With PET-OMat-S (machine-learned potential), we obtain for YCuPb5 intermetallic in P4/mmm a heat of formation of -0.06 eV atom⁻¹.
With hybrid DFT (HSE06), we obtain for CaLaCd2 intermetallic in Fm-3m a heat of formation of -0.41 eV atom⁻¹.
With hybrid DFT (HSE06), we obtain for Na2HfSeO6 in R-3 a heat of formation of -1.84 eV atom⁻¹.
Calculations on InZn3GaSe6 in R3m with rVV10 yield a heat of formation of -0.55 eV atom⁻¹.
Calculations on ordered Hf0.5Ti0.5Ag2Al in P-6m2 with DFT (PBEsol) yield a heat of formation of -0.08 eV atom⁻¹.
With r2SCAN+SOC, we obtain for HfPd2Cu intermetallic in I4/mmm a heat of formation of -0.65 eV atom⁻¹.
With optB86b-vdW, we obtain for ordered TaTe0.25Se1.75 in P3m1 (remark: doubtful: it includes the strain energy of another functional's geometry) a heat of formation of -0.72 eV atom⁻¹.
With PET-OMat-S (machine-learned potential), we obtain for CsBaBr3 in Pnma a heat of formation of -2.20 eV atom⁻¹.
With DFT (r2SCAN), we obtain for Ti2RuAgAl2 intermetallic in P-6m2 a heat of formation of -0.39 eV atom⁻¹.
With DFT (LDA), we obtain for ZrSn3S7Se in R3m (remark: doubtful: it includes the strain energy of another functional's geometry) a heat of formation of -0.77 eV atom⁻¹.
With DFT (PBEsol), we obtain for the aluminum niobium oxide AlNbO4 in F-43m a heat of formation of -2.79 eV atom⁻¹.
With PBEsol+D3, we obtain for Cd5MgS4Te2 in P3m1 a heat of formation of -0.66 eV atom⁻¹.
Calculations on Pt7Sn intermetallic in Fm-3m with hybrid DFT (HSE06) yield a heat of formation of -0.26 eV atom⁻¹.
Calculations on CaZn2TeO6 in R3 with DFT (LDA) (remark: doubtful: it includes the strain energy of another functional's geometry) yield a heat of formation of -1.98 eV atom⁻¹.
Calculations on ordered AgGa1.5Al1.5 in R32 with OFR2 (remark: doubtful: it includes the strain energy of another functional's geometry) yield a heat of formation of 0.10 eV atom⁻¹.
As measured, Rb2NbCl6 (Fm-3m) has a formation enthalpy of -1619 kJ/mol. Calculations on the rubidium niobium chloride Rb2NbCl6 in Fm-3m with DFT (r2SCAN) yield a heat of formation of -1.91 eV atom⁻¹.
With WC, we obtain for Ag3Ge in Pm-3m a heat of formation of 0.08 eV atom⁻¹.
With r2SCAN+rVV10, we obtain for V6Sn2O in P-3m1 (remark: doubtful: it includes the strain energy of another functional's geometry) a heat of formation of -0.59 eV atom⁻¹.
With PET-OMAD-S (machine-learned potential), we obtain for PbHg4SeTe4 in R3m a heat of formation of -0.13 eV atom⁻¹.
With BEEF-vdW, we obtain for ordered Ga1.5Al0.5Se0.5S2.5 in Cm (remark: doubtful: it includes the strain energy of another functional's geometry) a heat of formation of -0.80 eV atom⁻¹.
Calculations on the cadmium tin sulfide Cd4SnS5 in Imm2 with BEEF-vdW yield a heat of formation of -0.59 eV atom⁻¹.
Calculations on the titanium tantalum vanadium carbide TiTa2VC2 in Pm with hybrid DFT (HSE06) (remark: doubtful: it includes the strain energy of another functional's geometry) yield a heat of formation of -0.72 eV atom⁻¹.
Calculations on ordered LiMg0.5Zn0.5As in P-4m2 with DFT (PBEsol) yield a heat of formation of -0.60 eV atom⁻¹.
With BLYP, we obtain for ZnGeSe3 in R-3 (remark: doubtful: it includes the strain energy of another functional's geometry) a heat of formation of -0.19 eV atom⁻¹.
Calculations on Y3Rh2In in P4/mmm with optB88-vdW (remark: doubtful: it includes the strain energy of another functional's geometry) yield a heat of formation of -0.80 eV atom⁻¹.
Calculations on LiGaSe2 in P-4m2 with PET-MAD-S 1.6 (machine-learned potential) yield a heat of formation of -1.04 eV atom⁻¹.
With OFR2, we obtain for TiPdS2 in P-6m2 a heat of formation of -0.99 eV atom⁻¹.
With DFT (PBEsol), we obtain for GaAlNP in Pmn21 a heat of formation of -0.47 eV atom⁻¹.
With OFR2, we obtain for Rb2Cu2SeTe in P-6m2 a heat of formation of -0.64 eV atom⁻¹.
Calculations on MgMn2Se2Te in Imm2 with TM (remark: not the ground state; doubtful: it includes the strain energy of another functional's geometry) yield a heat of formation of -0.50 eV atom⁻¹.
Calculations on LuAlCO in P63mc with vdW-DF2 yield a heat of formation of -1.95 eV atom⁻¹.
Calculations on the zirconium niobium nitride ZrNbN2 in Pmma with DFT (PBEsol) yield a heat of formation of -1.56 eV atom⁻¹.